Calculated properties

tetragonal CsFeGe2O6 (I41/a) was studied in r2SCAN+U, where its heat of formation equals -1.92 eV per atom.

triclinic Mg7Be15Ga2Te24 (P1) was studied in HSEsol, where its net magnetization equals 0.00 μ_B/atom.

Within r²SCAN, rhombohedral InNb2CS2 (R-3m) is found to have a net magnetization of 0.00 μ_B/atom.

rhombohedral copper germanate (CuGeO3) (R-3) was studied in r2SCAN+U, where its net magnetization equals 0.00 μ_B/atom.

Within r²SCAN, Pt4InGe3 (Cmc21) is found to have a volume of 17.1 A^3/atom.

Within r2SCAN+rVV10, monoclinic CsIn2Te4 (C2/m) is found to have a computed minimum direct band gap of 1.18 eV.

Within r²SCAN, a neutral B vacancy in Al3BN4 (Pmn21) (B-rich) is found to have an E_form of 8.32 eV.

Al on Si's site in SiSe2 (I-42d) was studied in the study of a defect (r2SCAN, against HSE06's band edges, with one trapped carrier's self-interaction removed), where its ΔHf of the defect at EF = E_VBM + Eg/2 in its most favorable growth limit equals -0.18 eV.

tetragonal MnReO5 (I-4) was studied in r²SCAN, where its site magnetic moment (max.) equals 3.12 Bohr magnetons, its saturation magnetisation μ_0M_s equals 0.00 T and its energy by which FM order is favored over the best competing order equals -100 meV per magnetic atom.

hexagonal Ca10(O2)(PO4)6 (P-6) (without spin polarization) was studied in r²SCAN, where its volume equals 12.7 A^3/atom.

monoclinic LaSb3S6 (P21/m) was studied in r2SCAN+D4, where its heat of formation equals -0.87 eV per atom.

An interstitial hydrogen atom in tetragonal Cu2GaBTe4 (I-4) was studied in the study of a defect (r2SCAN+rVV10, against HSE06's band edges), where its ΔHf of the defect at EF = E_VBM + Eg/2 in its most favorable growth limit equals 0.90 eV.

Within r2SCAN+rVV10, monoclinic Ca2FeGaO6 (P21/c) is found to have a computed bandgap of 1.28 eV.

Within r²SCAN, Ni2In-type dicobalt germanide is found to have a volume of 11.5 A^3/atom.

Within r²SCAN, a neutral O vacancy in CsPaTeO6 (Imma) is found to have a total magnetic moment change ΔM upon vacancy formation of 0.00 Bohr magnetons.

Within r²SCAN, monoclinic Os4ZnAl6Ge (P2) is found to have a crystallographic density Dx of 10.61 g/cc, an energy relative to the most stable decomposition products of 37 meV per atom and a crystal binding energy relative to isolated atoms of 5.40 eV per atom.

Within r²SCAN, monoclinic ordered Mg0.125Zn0.875O (Cm) is found to have a crystallographic density Dx of 5.36 g/cc, an energy relative to the most stable decomposition products of 12 meV per atom and a crystal binding energy relative to isolated atoms of 3.96 eV per atom.

Within r²SCAN, valentinite (antimony trioxide) is found to have a shear modulus of 25 GPa and a Young's modulus E of 55 GPa.

orthorhombic Pd2PtB (Pnma) was studied in r²SCAN, where its bulk modulus K equals 188 GPa.

trigonal PtTi4Te8 (P-3m1) was studied in r²SCAN, where its site magnetic moment (max.) equals 0.57 Bohr magnetons, its saturation magnetisation μ_0M_s equals 0.00 T, its Fermi-level spin polarization magnitude equals 0.00 % and its energy by which FM order is favored over the best competing order equals -9 meV per magnetic atom.

Within r2SCAN+rVV10, Li2BaSi (Pmmn) is found to have a shear modulus of 17 GPa and a Young's modulus E of 42 GPa.

Within r²SCAN, monoclinic MnPd3Zn2 (P2/m) is found to have a net magnetization of 0.00 μ_B/atom.

Measurements on LaRhO3 (Pnma) find a band gap of 1.6 eV and a band gap of 1.6 eV (perovskite, approximate value). Within HSE06, LaRhO3 (Pnma) is found to have a computed minimum direct band gap of 2.13 eV and a computed band gap with SOC of 2.11 eV.

Within r2SCANh, cubic ordered Ga0.5Al1.5O3 (Ia-3) is found to have a heat of formation of -2.98 eV per atom.